Computed values

Compound  Symmetry  System  Theory  Remark  WF [eV]  measured
Ru  P63/mmc  (40-43) surface, unreconstructed, terrace ending in a close pair of planes, vicinal to (10-11), lowest-energy edge termination in PBEsol, whose least coordinated atom is Ru with 8 neighbours  LDA on rescaled PBEsol geometries  not checked against measurements  5.25  Ru (hcp, P63/mmc): work function 4.71 eV (298 K)
epitaxial two-monolayer Ru film constrained to the in-plane lattice of its Cu(111) substrate  -  -  r2SCAN+rVV10  the slab's magnetism may be an artefact; the added element's arrangement is assumed  5.09  -
Ir(111) with a quarter monolayer of I  -  -  RPBE  the added element's arrangement is assumed  4.12  -
NiSi2  Fm-3m  (111) surface, outer planes as cut: Si/Ni/Si/Si at depths of 0.0/0.8/1.6/3.1 Å  rev-vdW-DF2  not checked against measurements  4.76  NiSi2 (Fm-3m): work function 5.03 eV